Simulation summary

Crystal  Space group  Case  Theory  Remark  Result
In2AlAs3  Cmc21, no. 36  (1 1 0) slab, d_slab = 8.2 Å  DFT (r2SCAN)  -  electron affinity 3.8 eV
In3GaSeS3  Pm, no. 6  Pb substituting for In (next to 1 In and 3 S), substituted fraction x = 1/12  PET-OMat-S (machine-learned potential)  -  substitution energy 1.1 eV
Hf3SnSe6Te2  -  Br substituting for Te (next to 3 Hf) in a sheet, substituted fraction x = 1/6  HISS  doubtful  work function 5.5 eV
Ti3SiO  Cmcm, no. 63  (1 1 0) slab, d_slab = 11.9 Å  SevenNet-l3i5 (machine-learned potential)  -  surface energy 1.6 J/m2
NbIr5Ga4  P4/mmm, no. 123  (1 1 0) slab, d_slab = 8.3 Å  SOGGA  doubtful: it includes the strain energy of another functional's geometry  surface energy 2.2 J/m2
B5N2PAs2  Cm, no. 8  neutral vacancy on the N sublattice (site 1 of 2), supercell of 30 atoms  DD-r2SCANH  doubtful  calculated widest gap near the Fermi level 0.842 eV
ScTiIr  Pnma, no. 62  (0 1 0) slab, d_slab = 8.6 Å  DFT (PBEsol)  -  density of states within about 0.2 eV of the Fermi level 1.233 states/eV per atom
Ti2Cu3Si  P63/mmc, no. 194  (10-10) slab, d_slab = 8.4 Å  HSEsol  doubtful: it includes the strain energy of another functional's geometry  surface energy 2.1 J/m2
Nb4GaSb2  I4/mcm, no. 140  (1 0 1) slab, d_slab = 4.5 Å  HISS  doubtful: it includes the strain energy of another functional's geometry  surface energy 1.7 J/m2
Y2Rh2Zn  C2/c  (100) surface, 19.1 Å film  DFT (PBEsol)  -  work function 3.4 eV
Cd2SiF8  C2/m  -  PET-MAD-S 1.6+D3(BJ) (machine-learned potential)  -  bulk modulus 71 GPa
Pt8Te  I4/mmm, no. 139  (0 0 1) slab, d_slab = 5.9 Å  DFT (r2SCAN)  -  surface energy 1.6 J/m2
HfTaCN  R-3m, no. 166  -  DFT (r2SCAN)  -  lattice constant a 3.184 Å; lattice constant c 31.18 Å; density 14.03 g/cm³; mean distance to the nearest neighbour 2.237 Å; shortest distance between two atoms 2.220 Å
Li12Cu3Se2Br13  P1, no. 1  two solute atoms near each other  DFT (LDA)  doubtful: it includes the strain energy of another functional's geometry  interaction energy of the pair (negative for attraction) 0.623 eV
ScRuIn  I4mm, no. 107  (1 1 0) slab, d_slab = 11.8 Å  hybrid DFT (HSE06)  -  calculated band gap 0.0 eV
CaRu2C2  I4/mmm, no. 139  (1 0 0) slab, d_slab = 3.8 Å  TM  -  work function 4.2 eV